First-principles data

ωB97X-D3(BJ) gives the transition state of the gas-phase silylation Sc(Me-amd)3 + SiH4 → Sc(Me-amd)2(SiH3) + HMe-amd (singlet path; HMe-amd: N,N'-dimethylacetamidine, Me-amd: N,N'-dimethylacetamidinate) an incipient H–N bond distance of 1.28 Å and a Mayer bond order of the forming H-N bond of 0.34.
ωB97X-D3(BJ) gives the transition state of the gas-phase protolysis Mo((CH3)3CN)2(N(CH3)2)2 + H2O2 → Mo((CH3)3CN)2(N(CH3)2)(OOH) + HN(CH3)2 (singlet path) an incipient H–N bond distance of 1.34 Å and a Mayer bond order of the forming H-N bond of 0.36.